DFT results

One impact of a neutral 56 eV Ar atom on graphite (0001) substrate (incidence: normal, aim offset: 0.1 Å from center of widest top-layer gap, impact parameters: 1.32 Å (C, top) and 1.36 Å (C, top), slab: 0 K, depth origin: highest host atom (negative = above)) was studied in r2SCAN molecular dynamics (remark: the total energy wasn't well conserved; one trajectory, not a mean), where its substrate kinetic energy Ek at 0.8 fs equals 0.00 eV, its substrate kinetic energy Ek at 4.7 fs equals 0.00 eV, its substrate kinetic energy Ek at 8.7 fs equals 0.05 eV, its substrate kinetic energy Ek at 13 fs equals 1.23 eV, its substrate kinetic energy Ek at 15 fs equals 3.29 eV and its substrate kinetic energy Ek at 20 fs equals 11.84 eV.
Within r2SCAN molecular dynamics, one impact of a neutral 6.8 eV Xe atom on pristine platinum (111) surface (incidence angle 45° from the surface normal, impact parameters 1.40 and 1.12 Å to two top-layer Pt atoms, slab at 0 K, depth measured from the topmost host atom, positive inward) (remark: one trajectory, not a mean) is found to have a substrate kinetic energy Ek at 1.3 fs of 0.00 eV, a substrate kinetic energy Ek at 24 fs of 0.00 eV, a substrate kinetic energy Ek at 44.4 fs of 0.00 eV, a substrate kinetic energy Ek at 64.8 fs of 0.00 eV, a substrate kinetic energy Ek at 85.7 fs of 0.01 eV and a substrate kinetic energy Ek at 107.9 fs of 0.12 eV.
Within r2SCAN molecular dynamics, one impact of a neutral 25 eV Ar atom on chlorinated monoclinic HfO2(-111), with 2.3 terminal Cl and 6.9 bridging Cl per nm² (incident along the normal, aimed at a point 0.1 Å from the highest Hf atom, on a line that passes 0.10 Å from Hf at the top and 1.27 Å from O 1.5 Å below the top, slab at 0 K, depths below the host's highest atom, negative above it) (remark: one trajectory, not a mean) is found to have a substrate kinetic energy Ek at 138.4 fs of 6.46 eV and a substrate kinetic energy Ek at 222.4 fs of 5.64 eV.
One impact of a neutral 5 eV H atom on pristine tungsten (110) surface (at normal incidence, aiming point 0.1 Å from the highest W atom, line of incidence 0.10 Å from surface W and 1.48 Å from W at a depth of 2.1 Å, substrate at 0 K, depths relative to the highest substrate atom, positive into the substrate) was studied in r2SCAN molecular dynamics (remark: one trajectory, not a mean; leaves out the loss to the electrons, which may be larger), where its substrate kinetic energy Ek at 10.5 fs equals 0.09 eV and its substrate kinetic energy Ek at 50.5 fs equals 0.03 eV.
One impact of a neutral 35 eV Ar atom on bare Si(100)-p(2×2) surface with asymmetric dimers (at normal incidence, aiming point 0.1 Å from the highest Si atom, line of incidence 0.10 Å from surface Si and 1.82 Å from Si at a depth of 1.4 Å, substrate at 0 K, depths relative to the highest substrate atom, positive into the substrate) was studied in r2SCAN molecular dynamics (remark: one trajectory, not a mean), where its substrate kinetic energy Ek at 1 fs equals 0.00 eV, its substrate kinetic energy Ek at 6 fs equals 0.00 eV, its substrate kinetic energy Ek at 11 fs equals 0.01 eV, its substrate kinetic energy Ek at 16.2 fs equals 0.22 eV, its substrate kinetic energy Ek at 22 fs equals 7.41 eV and its substrate kinetic energy Ek at 42 fs equals 26.42 eV.
Within r2SCAN molecular dynamics, one impact of a neutral 50 eV Ar atom on pristine copper (111) surface (incidence: normal, aim offset: 0.1 Å from center of widest top-layer gap, impact parameters: 1.36 Å (Cu, top) and 1.47 Å (Cu, top), slab: 0 K, depth origin: highest host atom (negative = above)) (remark: one trajectory, not a mean) is found to have a substrate kinetic energy Ek at 0.8 fs of 0.00 eV, a substrate kinetic energy Ek at 5 fs of 0.00 eV, a substrate kinetic energy Ek at 9.2 fs of 0.00 eV, a substrate kinetic energy Ek at 13.4 fs of 0.01 eV, a substrate kinetic energy Ek at 17.8 fs of 0.14 eV and a substrate kinetic energy Ek at 21.6 fs of 1.65 eV.